compound & space group & system & method & remark & result \\
\hline
hydrogen interstitial near the heterointerface of an amorphous Al$_{2}$O$_{3}$ film on amorphous SiO$_{2}$ & - & d = 1.5 Å from interface 1 into a-Al$_{2}$O$_{3}$, bonding: 1 O (q = +1), 2 Al (q = -1) & HSE & one site in one model; its depth differs with its charge; this method missed its lab check; includes rebonding & mass-weighted displacement ΔQ between the charge states (+1/-1) 11.1 amu^½ Å \\
α-quartz GeO$_{2}$ & P3$_{1}$21 & H interstitial defect ($\mathrm{H_{i}}$), N↑ − N↓ equivalent to 0 μB at q = +1 and 1 μB at q = 0 & HSE & one charge is never the lowest (negative U) & mass-weighted displacement ΔQ between the charge states (+1/0) 6.11 amu^½ Å; largest displacement of an atom between the charge states (+1/0) 0.47 Å \\
wurtzite GaN & P63mc & Cd on Ga's site next to a vacancy of Ga, net spin 0 μB at charge 0 and 1 μB at charge -1, in a metastable form at charge -1 & r²SCAN & the same atoms are lower as another defect & mass-weighted displacement ΔQ between the charge states (0/-1) 2.90 amu^½ Å; largest displacement of an atom between the charge states (0/-1) 0.20 Å \\
alpha-Al$_{2}$O$_{3}$ & - & vacancy–Ge complex (VO–GeAl), N↑ − N↓ equivalent to 0 μB at q = +1 and 1 μB at q = 0 & DD-r2SCAN & - & mass-weighted displacement ΔQ between the charge states (+1/0) 2.02 amu^½ Å; largest displacement of an atom between the charge states (+1/0) 0.19 Å \\
monoclinic HfO$_{2}$ & P2$_{1}$/c & vacancy–Al complex (VO–AlHf), 3-fold Hf-coordinated O site, mean distance 2.08 Å, total magnetic moment 0 μB for q = +1 and 1 μB for q = 0 & HISS & - & mass-weighted displacement ΔQ between the charge states (+1/0) 3.40 amu^½ Å; largest displacement of an atom between the charge states (+1/0) 0.18 Å \\
GaAs & - & vacancy–Zn complex (VGa–ZnGa), N↑ − N↓ equivalent to 0 μB at q = -2 and 1 μB at q = -3 & DD-r2SCAN & the same atoms are lower as another defect; the spin is unsure; the pair isn't bound at some charges & mass-weighted displacement ΔQ between the charge states (-2/-3) 9.68 amu^½ Å; largest displacement of an atom between the charge states (-2/-3) 0.87 Å \\
alpha-quartz SiO2 & P3221 & F on O's site next to interstitial H, net spin 0 μB at charge +2 and 1 μB at charge +1, in a metastable form at charge +1 & DD-r2SCAN & one charge is never the lowest (negative U); the pair isn't bound at some charges & mass-weighted displacement ΔQ between the charge states (+2/+1) 9.95 amu^½ Å; largest displacement of an atom between the charge states (+2/+1) 0.76 Å \\
zinc-blende GaP & F-43m & interstitial Ga, net spin 0 μB at charge +3 and 1 μB at charge +2 & r²SCAN & one charge would lose its carrier to a band & mass-weighted displacement ΔQ between the charge states (+3/+2) 0.97 amu^½ Å; largest displacement of an atom between the charge states (+3/+2) 0.05 Å \\
Si & - & Cr–Au complex ($\mathrm{Cr_{i}}$–$\mathrm{Au_{Si}}$), N↑ − N↓ equivalent to 2 μB at q = +1 and 3 μB at q = 0 & HSE & may be a broken-symmetry spin state & mass-weighted displacement ΔQ between the charge states (+1/0) 0.92 amu^½ Å; largest displacement of an atom between the charge states (+1/0) 0.05 Å \\
rutile TiO2 & P42/mnm & Tc on Ti's site, net spin 2 μB at charge -1 and 3 μB at charge -2 & HSE & depends on the cell's size & mass-weighted displacement ΔQ between the charge states (-1/-2) 2.46 amu^½ Å; largest displacement of an atom between the charge states (-1/-2) 0.11 Å \\
monoclinic ZnGaInO$_{4}$ & P2/m & F–Li complex ($\mathrm{F_{i}}$–$\mathrm{Li_{Zn}}$), ordered cations, spin moment of 1 μB in the -1 charge state and 0 μB in the -2 charge state & DD-r2SCAN & the pair isn't bound at some charges & mass-weighted displacement ΔQ between the charge states (-1/-2) 3.58 amu^½ Å; largest displacement of an atom between the charge states (-1/-2) 0.40 Å \\
AlN & - & W substitutional on Al (WAl), N↑ − N↓ equivalent to 0 μB at q = +3 and 1 μB at q = +2 & DD-r2SCAN & - & mass-weighted displacement ΔQ between the charge states (+3/+2) 1.44 amu^½ Å; largest displacement of an atom between the charge states (+3/+2) 0.08 Å \\
monoclinic ZrO2 & P21/c & Fe on Zr's site, net spin 4 μB at charge 0 and 5 μB at charge -1 & DD-r2SCAN & the spin is unsure & mass-weighted displacement ΔQ between the charge states (0/-1) 2.33 amu^½ Å; largest displacement of an atom between the charge states (0/-1) 0.22 Å \\
zinc-blende AlAs & F-43m & O on As's site, net spin 0 μB at charge +1 and 1 μB at charge 0 & HSE & - & mass-weighted displacement ΔQ between the charge states (+1/0) 2.99 amu^½ Å; largest displacement of an atom between the charge states (+1/0) 0.52 Å \\
Si vacancy near the interface of Al$_{2}$O$_{3}$ on the (0001) face of 4H-SiC & - & 3-C, 1-O bonded site 0.8 Å into 4H-SiC from interface 1, Si face (0001) against Al$_{2}$O$_{3}$ & HSE & one site in one model; the defect moves or rebonds away from this site; not converged with the cell's size; this method missed its lab check; includes rebonding & mass-weighted displacement ΔQ between the charge states (+2/-4) 22.1 amu^½ Å \\
zinc-blende ZnS & F-43m & vacancy of Zn, net spin 1 μB at charge -1 and 0 μB at charge -2 & HISS & one charge is never the lowest (negative U) & mass-weighted displacement ΔQ between the charge states (-1/-2) 3.47 amu^½ Å; largest displacement of an atom between the charge states (-1/-2) 0.26 Å \\
alpha-CaF$_{2}$ & - & Y substitutional on Ca (YCa), total magnetization (μB): 1 for q = 0, 0 for q = -1, metastable minimum for q = -1 & HISS & one charge is never the lowest (negative U); one charge would lose its carrier to a band & mass-weighted displacement ΔQ between the charge states (0/-1) 2.54 amu^½ Å; largest displacement of an atom between the charge states (0/-1) 0.13 Å \\
wurtzite ZnO & P63mc & Co on Zn's site, net spin 4 μB at charge +1 and 3 μB at charge 0 & r²SCAN & - & mass-weighted displacement ΔQ between the charge states (+1/0) 1.21 amu^½ Å; largest displacement of an atom between the charge states (+1/0) 0.10 Å \\
ordered Hf$_{0.5}$Zr$_{0.5}$O$_{2}$ & Pc & Rh substitutional on Hf (RhHf), total magnetization (μB): 1 for q = -4, 0 for q = -5, metastable minimum for q = -4 & r²SCAN & it has rearranged away from the named sites; one charge is never the lowest (negative U) & mass-weighted displacement ΔQ between the charge states (-4/-5) 3.34 amu^½ Å; largest displacement of an atom between the charge states (-4/-5) 0.27 Å \\
H interstitial near the amorphous Al$_{2}$O$_{3}$/monolayer WSe$_{2}$ interface & - & ML WSe$_{2}$, d = 0.4 Å from interface 2, coordinated by 1 O for q = +1 and by 1 Al for q = -1 & HSE06+D3(BJ) & one site in one model; includes a wider rearrangement of the stack; not converged with the cell's size; its depth differs with its charge; this method missed its lab check; includes rebonding & mass-weighted displacement ΔQ between the charge states (+1/-1) 12.3 amu^½ Å \\
orthorhombic Si$_{2}$N$_{2}$O & Cmc2$_{1}$ & Ti substitutional on Si (TiSi), N↑ − N↓ equivalent to 0 μB at q = 0 and 1 μB at q = -1 & r²SCAN & - & mass-weighted displacement ΔQ between the charge states (0/-1) 1.68 amu^½ Å; largest displacement of an atom between the charge states (0/-1) 0.22 Å \\
O vacancy near the interfaces of ZrO$_{2}$ over SiO$_{2}$ on Si(001) & - & depth 4.7 Å into a-ZrO$_{2}$ from the second SiO$_{2}$–ZrO$_{2}$ interface (interface 3), bonded to 3 Zr & HSE & one site in one model; one charge is only metastable; the glass itself may hold the carrier; the defect moves or rebonds away from this site; not converged with the cell's size; a lower structure may be missing; this method missed its lab check; includes rebonding & mass-weighted displacement ΔQ between the charge states (+2/-1) 14.2 amu^½ Å \\
N vacancy near the heterointerface of Al$_{0.5}$Ga$_{0.5}$N grown pseudomorphically on GaN(0001) & - & 6.1 Å inside GaN from its N-polar (000$\bar{1}$) interface with Al$_{0.5}$Ga$_{0.5}$N (interface 2), bonded to 4 Ga & HSE & one site in one model; this method missed its lab check & mass-weighted displacement ΔQ between the charge states (+3/+1) 7.6 amu^½ Å \\
bixbyite In$_{2}$O$_{3}$ & - & vacancy–Ti complex (VO–TiIn), 6-fold O-coordinated In site, mean distance 2.19 Å, total magnetic moment 1 μB for q = +2 and 0 μB for q = +1, metastable configuration for q = +1 & DD-r2SCAN & a lower state was found; one charge is never the lowest (negative U); the pair isn't bound at some charges & mass-weighted displacement ΔQ between the charge states (+2/+1) 3.24 amu^½ Å; largest displacement of an atom between the charge states (+2/+1) 0.19 Å \\